Computed values

δ-ZnCl2(100), reaction Zn(TMEDA)* + 2 Cl* → Zn vacancy + ZnCl2(TMEDA)(g) (TMEDA = tetramethylethylenediamine) at a top Zn atom (originally bonded to 4 Cl), 1.82 nm² cell; rev-vdW-DF2//r²SCAN+rVV10 (remark: not checked against measurements); energy required for desorption of the etch product: 1.48 eV
Cl-covered monoclinic HfO₂(1̄11), 9.2 Cl atoms/nm², reaction Hf(dmae)2* + 2 Cl* → Hf vacancy + HfCl2(dmae)2(g) (dmae = 2-dimethylaminoethoxide) at a top Hf atom (originally bonded to 4 O and 3 Cl), 1.31 nm² cell; rev-vdW-DF2//r²SCAN+rVV10 (remark: not checked against measurements; includes the strain of a crowded layer; may include a rearrangement of the surface); energy required for desorption of the etch product: 1.78 eV
(100) HfF₄ surface, reaction Hf(HCOO)* + 3 F* → Hf vacancy + HfF3(HCOO)(g) at a top Hf atom (originally bonded to 6 F), 1.52 nm² cell; rev-vdW-DF2//r²SCAN+rVV10 (remark: not checked against measurements); energy required for desorption of the etch product: 3.26 eV
β-ZrF₄(1̄11) surface, reaction Zr(hfac)2* + 2 F* → Zr vacancy + ZrF2(hfac)2(g) at a top Zr atom (originally bonded to 6 F), 1.80 nm² cell; rev-vdW-DF2//r²SCAN+rVV10 (remark: not checked against measurements); energy required for desorption of the etch product: 1.61 eV
fluorinated α-Al₂O₃ (0001) surface with an F coverage of 15.3 nm⁻², reaction Al(CH3CN)* + 3 F* → Al vacancy + AlF3(CH3CN)(g) at a top Al atom (originally bonded to 3 O and 3 F), 1.37 nm² cell; HSE06-D3(BJ)//r²SCAN+rVV10 (remark: not checked against measurements; a state may be metastable); energy required for desorption of the etch product: 2.07 eV
α-AlF₃(011̄2) with an added AlF₃ monomer, reaction Al(HCOO)3* → Al(HCOO)3(g) at the added Al atom (originally bonded to 5 F), 1.92 nm² cell; RPBE//r²SCAN+rVV10 (remark: not checked against measurements; a state may be metastable); energy required for desorption of the etch product: 1.89 eV
amorphous AlOF, reaction Al(HCOO)3* → Al vacancy + Al(HCOO)3(g) at a top Al atom (originally bonded to 4 F and 2 O), in a rebuilt form of the surface, 1.39 nm² cell; ωB97M-V//r²SCAN+rVV10 (remark: not checked against measurements; a state may be metastable; one site of one small amorphous model); energy required for desorption of the etch product: 5.47 eV
β-Ga₂O₃(010) slab with a fluorinated surface holding 11.6 F per nm², reaction Ga(HCOO)* + 2 F* → Ga vacancy + GaF2(HCOO)(g) at a top Ga atom (originally bonded to 3 F and 2 O), 1.37 nm² cell; HSE06-D3(BJ)//r²SCAN+rVV10 (remark: not checked against measurements; the surface is metastable, as it has a lower form); energy required for desorption of the etch product: 4.95 eV